Calculated properties

LAK predicts that MgCu2-type ZrZn2 has a density of states within about 0.2 eV of the Fermi level of 1.171 states/eV per atom.

DFT-LDA gives MoRu (space group P-6m2) a density of states within about 0.2 eV of the Fermi level of 0.882 states/eV per atom and a mean Fermi velocity of 5.234 10⁵ m/s.

rev-vdW-DF2 gives Mo1 Se6 Sn2 (space group C2/m) a density of states within about 0.2 eV of the Fermi level of 0.551 states/eV per atom, a spin polarisation near the Fermi level of 17.75 % and a largest spin moment on one atom of 0.384 μB.

r2SCAN meta-GGA predicts that Co2 Hf1 Si2 (space group I4/mmm) (+1.6% biaxial strain in the (001) plane, other dimensions held) has a density of states within about 0.2 eV of the Fermi level of 0.492 states/eV per atom.

DFT (PBE) predicts that C54 TiSi2 (space group Fddd) (+2.4% uniaxial strain along [100]) has a density of states within about 0.2 eV of the Fermi level of 0.349 states/eV per atom.

WC gives rock-salt NbC (space group Fm-3m) (on the lattice of NbN) a density of states within about 0.2 eV of the Fermi level of 0.346 states/eV per atom and a mean Fermi velocity of 8.440 10⁵ m/s.

DFT (PBE) gives Pt (space group Fm-3m) a density of states within about 0.2 eV of the Fermi level of 1.781 states/eV per atom and a mean Fermi velocity of 4.335 10⁵ m/s.

DFT-LDA gives As1 Ga1 Mo1 (space group I4mm) (-0.8% biaxial strain in the (110) plane) a density of states within about 0.2 eV of the Fermi level of 0.222 states/eV per atom, a mean Fermi velocity of 3.598 10⁵ m/s, an energy relative to the unstrained cell of 2.416 meV/atom and a mean in-plane stress, positive in tension of -3.578 GPa.

DFT (PBEsol) gives Ru6 W1 (space group I4/mmm) a density of states within about 0.2 eV of the Fermi level of 1.038 states/eV per atom.

DFT-LDA predicts that MnP-type NiGe (+2.25% shear strain between [010] and [001]) has a density of states within about 0.2 eV of the Fermi level of 0.298 states/eV per atom, an energy relative to the unstrained cell of 1.661 meV/atom and a shear stress of 1.837 GPa.

DFT (PBE) gives ordered W0.5Mo0.5N (space group P3m1) (+2.4% uniaxial strain along [11-20]) a density of states within about 0.2 eV of the Fermi level of 0.363 states/eV per atom, an energy relative to the unstrained cell of 9.157 meV/atom and a uniaxial stress, positive in tension of 11.34 GPa.

DFT (PBE) gives In1 Li1 Mn2 O4 (space group Pmm2) a density of states within about 0.2 eV of the Fermi level of 0.116 states/eV per atom, a spin polarisation near the Fermi level of 64.99 % and a largest spin moment on one atom of 4.468 μB.